Computed values

According to DFT (LDA), ordered In0.5Al1.5NAs (P3m1) has a ΔH_f of -0.52 eV per atom.

At the DFT-PBEsol level, Ba1 Ge2 In4 Si1 (P4/mmm) shows an electronic DOS in a window of about ±0.2 eV centered on the Fermi energy of 0.442 states/eV per atom.